Calculated properties

orthorhombic Zn₂Ga₇As₉ (011) [Imm2], slab: large / DFT (r2SCAN) / adsorption energy E_ads of H at the r2SCAN level -0.37 eV / adsorption energy E_ads of O at the r2SCAN level 0.66 eV / hydrogen adsorption energy minus oxygen adsorption energy with the r2SCAN meta-GGA functional -1.04 eV
orthorhombic LuZr₂Pt₃Sn₂Bi (130) [Imm2] / DFT (r2SCAN) / vacuum work function 3.8 eV